{"formula": "a single Mo adatom on bare GaAs(110)", "case": "including any reaction with the surface", "xc": "r2SCAN+rVV10", "remark": "this method missed its lab check; it reacts with the surface, and a lower structure may well be missing", "energy gain on adsorption of an isolated atom, E(slab) + E(free atom) − E(adatom/slab) [eV]": 2.89}
{"formula": "diamond cubic silicon", "case": "substitutional Sb dopant paired with O in an interstitial position, charge +1, C1 but nearly Cs symmetry, local vibrational mode: the 2nd highest of 2, mostly of atoms other than the defect's O", "xc": "PBEsol at r2SCAN's lattice", "harmonic wavenumber for a supercell of 64 lattice sites with single-k-point sampling [cm-1]": 609}